Computed values

V2AlC (P63/mmc), Ga migration by the interstitial mechanism | r²SCAN | magnetic moment of Ga at the transition state 0 μB | relaxation volume at the saddle point 15.4 Å^3 | nearest gallium-aluminum distance at the transition state 2.23 Å | nearest gallium-vanadium distance at the transition state 2.47 Å